DFT results

1. Pb$_{2}$CdSe$_{3}$ (P$\bar{3}$m1, no. 164): vdW-DF-C09 compression modulus 58 GPa
2. ordered Na$_{0.5}$Li$_{1.5}$Se (P$\bar{4}$m2, no. 115): PET-MAD-S 1.6+D3(BJ) (machine-learned potential) compression modulus 34 GPa